Compound  Symmetry  experimental value  Theory  Shear modulus [GPa]  Young's modulus [GPa]
In16O17  Cm  -  r2SCAN  27  73
Sr3Mg2CdZn3Sb6  Pnma  -  r2SCAN  15  40
Sc2CdC  P4/nmm  -  PBEsol  41  108
LiIn2Pb  P4/mmm  -  r2SCAN  14  37
Cu3AlS4  I-42m  -  r2SCAN  23  63
BNH  Cm  -  r²SCAN+D4  26  66
Y2Ag7O2IBr7Cl  I4mm  -  r2SCAN  13  36
PtSnO4  P2/m  -  r2SCAN  92  241
LiScAl2  Fm-3m  -  r²SCAN+rVV10  35  89
Cs4Pb3Sn  P-43n  -  r2SCAN  4  12
Sc3HfSi4O13N  C2/m  -  r2SCAN  81  211
ScOI  C2/m  -  r²SCAN+rVV10  21  52
LiAgAl2S4  I-4  -  r2SCAN  23  62
NiPtO2  Pmna  -  r²SCAN+U  49  134
ordered GeTe0.75S0.25  R-3m  -  r²SCAN+rVV10  20  49
Ti2O3  Immm  Ti2O3 (R-3c): shear modulus 94.5 GPa  r²SCAN+U  81  213
FeB-type MnB  Pnma  -  r2SCAN  194.4  471
FeAl(BO3)2  R-3  -  r²SCAN+U  124  312
Sr2VMoO6  P4/mmm  -  r2SCAN  103  263
Hf5Si3  I4/mcm  -  r2SCAN  86  216
InBi3  P-3m1  -  r²SCAN+rVV10  4  12
NiGa12O19  P1  -  r2SCAN  78  205
TiSeS  R3m  -  r²SCAN+rVV10  31  77
Fe2CoNi3Pt3  C2  -  r2SCAN  81  215